First-principles data

Calculations on a (110)-oriented surface of Ti4CoZn3 in #123 (6.4 Å thick film) with HSEsol (remark: doubtful: it includes the strain energy of another functional's geometry) yield a surface formation energy of 1.64 J m⁻².